Calculated properties

- BaHSI (P63mc): DFT-LDA ΔHf -1.61 eV per atom
- ZrRuCoGa (F-43m): DFT-LDA volume 13.9 A^3/atom